A surface Ru atom (bonded to 9 Ru, and to Cl of the adsorbate; 1.2 Å below the adsorbate-free surface's top heavy atom; one of 2 alike) beside the adsorbed product of the step TiCl4 → TiCl3* + Cl* on Ru(0001) with one hcp-bound O atom per four top-layer Ru atoms (2×2 periodicity) (θ = 0.99 nm⁻²) was studied in RPBE ΔSCF on r²SCAN+rVV10 geometries (remark: its lab check passed, but had no case like this; the product may have lower forms), where its binding energy Eb of the ruthenium 3d5/2 level with respect to the Fermi energy after calibration to one experimental line equals 279.65 eV and its Ru 3d5/2 BE shift from the substrate signal equals -0.35 eV.